Calculated properties

Compound  Space group  System  Functional  Remark  Highest-frequency Γ mode without LO–TO splitting [cm⁻¹]
rhombohedral Al3 La2 Pt1  No. 166  -  HSE  without LO-TO splitting  305
Sr3PbO4  Amm2  +4.5% biaxial strain in the (100) plane  GGA-PBEsol  without LO-TO splitting  305
hexagonal ordered MoSe1.5Te0.5  No. 187  -  r2SCAN+D3(BJ)  without LO-TO splitting  351
tetragonal Ga5 La1 Ru1  No. 123  -  GGA-PBEsol  without LO-TO splitting  237